Simulation summary

DFT-r2SCAN gives Pd2Cu4Au5 in P-1, #2 a nearest neighbours (Pd–Cu) of 2.65 Å and a nearest neighbours (Cu–Au) of 2.68 Å.

r2SCAN+rVV10 gives Rb5AmO4 in Pmmn a nearest neighbours (Am–O) of 2.18 Å and a nearest neighbours (Rb–O) of 2.76 Å.

DFT-r2SCAN predicts that Sr7Pd2Ag2 in Imm2 has a nearest neighbours (Sr–Pd) of 3.15 Å and a nearest neighbours (Sr–Ag) of 3.28 Å.

r2SCAN+U predicts that NaCo3(HPO4)2(PO4) in C2/c, #15 has a nearest neighbours (H–O) of 1.05 Å, a nearest neighbours (P–O) of 1.52 Å, a nearest neighbours (Co–O) of 2.06 Å and a nearest neighbours (Na–O) of 2.32 Å.

DFT-r2SCAN gives Sc5MgGa3 in P63/mcm, #193 a nearest neighbours (Sc–Ga) of 2.78 Å, a nearest neighbours (Mg–Mg) of 3.01 Å and a nearest neighbours (Sc–Sc) of 3.01 Å.

DFT-r2SCAN predicts that Y2Ir6B in Fm-3m, #225 has a nearest neighbours (Ir–B) of 2.12 Å and a nearest neighbours (Y–Ir) of 2.90 Å.

r2SCAN+rVV10 predicts that Sr2Rh2GeSi in P4mm, #99 has a nearest neighbours (Rh–Si) of 2.36 Å, a nearest neighbours (Rh–Ge) of 2.46 Å, a nearest neighbours (Sr–Ge) of 3.20 Å and a nearest neighbours (Sr–Si) of 3.25 Å.

DFT-r2SCAN gives Ca5Ag2Cd in I4/mcm a nearest neighbours (Ag–Ag) of 2.85 Å, a nearest neighbours (Ca–Ag) of 3.19 Å and a nearest neighbours (Ca–Cd) of 3.41 Å.

r2SCAN+rVV10 gives Zn2In2Se5 in R3m, #160 a nearest neighbours (Zn–Se) of 2.35 Å and a nearest neighbours (In–Se) of 2.60 Å.

r2SCAN+rVV10 gives CsLaMgBr6 in P-31c a nearest neighbours (Mg–Br) of 2.69 Å, a nearest neighbours (La–Br) of 2.94 Å and a nearest neighbours (Cs–Br) of 3.56 Å.

DFT-r2SCAN predicts that Np2PuO6 in Immm, #71 has a nearest neighbours (Np–O) of 2.33 Å and a nearest neighbours (Pu–O) of 2.34 Å.

DFT-r2SCAN gives K2MgPb in Cmcm a nearest neighbours (Mg–Pb) of 2.83 Å and a nearest neighbours (K–Pb) of 3.81 Å.

DFT-r2SCAN predicts that BaEuZn2O2Se2 in P3m1, #156 has a nearest neighbours (Zn–O) of 1.90 Å, a nearest neighbours (Eu–O) of 2.43 Å, a nearest neighbours (Ba–O) of 2.51 Å and a nearest neighbours (Zn–Se) of 2.51 Å.

DFT-r2SCAN predicts that Ag2Al3 in P1 has a nearest neighbours (Ag–Al) of 2.79 Å and a nearest neighbours (Al–Al) of 2.83 Å.

DFT-r2SCAN gives BaMg2Zn in Cmcm, #63 a nearest neighbours (Mg–Zn) of 2.81 Å and a nearest neighbours (Ba–Zn) of 3.43 Å.

r2SCAN+rVV10 gives KBaInBr6 in P-31c a nearest neighbours (In–Br) of 2.69 Å, a nearest neighbours (Ba–Br) of 3.22 Å and a nearest neighbours (K–Br) of 3.25 Å.

DFT-r2SCAN predicts that SrIn2Sn2 in P-3m1, #164 has a nearest neighbours (In–Sn) of 2.91 Å and a nearest neighbours (Sr–Sn) of 3.41 Å.

r2SCAN+rVV10 gives As2Se in P-3m1, #164 a nearest neighbours (As–As) of 2.52 Å and a nearest neighbours (As–Se) of 2.61 Å.

r2SCAN+rVV10 gives Cs2TeI2Cl4 in I4/mmm, #139 a nearest neighbours (Te–Cl) of 2.56 Å, a nearest neighbours (Te–I) of 2.93 Å and a nearest neighbours (Cs–Cl) of 3.80 Å.

DFT-r2SCAN gives Sc6SiAs2S3 in C2/m, #12 a nearest neighbours (Sc–Si) of 2.64 Å, a nearest neighbours (Sc–As) of 2.67 Å and a nearest neighbours (Sc–S) of 2.67 Å.

DFT-r2SCAN gives Ca2Pt6Si3 in P-62m, #189 a nearest neighbours (Pt–Si) of 2.33 Å and a nearest neighbours (Ca–Pt) of 2.96 Å.

r2SCAN+rVV10 predicts that AgTe4Se7 in Cm, #8 has a nearest neighbours (Ag–Se) of 2.61 Å and a nearest neighbours (Te–Se) of 2.72 Å.

DFT-r2SCAN predicts that Ca3Y3Ge4 in Amm2, #38 has a nearest neighbours (Ge–Ge) of 2.53 Å, a nearest neighbours (Ca–Ge) of 3.02 Å and a nearest neighbours (Y–Ge) of 3.08 Å.

DFT-r2SCAN gives SrCuHgF6 in C2, #5 a nearest neighbours (Cu–F) of 1.90 Å, a nearest neighbours (Hg–F) of 2.19 Å and a nearest neighbours (Sr–F) of 2.44 Å.